When a Zn–Mg defect pair (ZnGa–MgGa) in monoclinic gallium oxide (charge -1, spin 1/2, on the Ga site with 4 O at a mean 1.84 Å and the Ga site with 6 O at a mean 2.00 Å, about C1 symmetry, nucleus: Ga with 4 O at 1.81 to 1.88 Å, 1.88 Å from the atom with the most spin) is calculated with HSE, the CQ(⁶⁹Ga) is 25.2 MHz, the quadrupole asymmetry parameter is 0.84, the site spin magnetisation (Voronoi-cell integration) is -0.006 electrons, the s-orbital spin population in the atom's PAW sphere is -0.005 electrons, the p-projected spin magnetization within the atom's PAW sphere is -0.010 electrons and the Nd↑ − Nd↓ in the atom's PAW sphere is 0.005 electrons. We ran r2SCAN on HSE06 geometries on a Ga–B defect pair (Ga_i–B_Ga) in gallium nitride (charge 0, spin 1/2, about Cs symmetry, nucleus: Ga with 3 N at 1.93 to 1.95 Å and 1 B at 2.02 Å, 2.74 Å from the atom with the most spin) and found that its CQ(⁶⁹Ga) is 11.8 MHz and its site spin magnetisation (Voronoi-cell integration) is 0.133 electrons.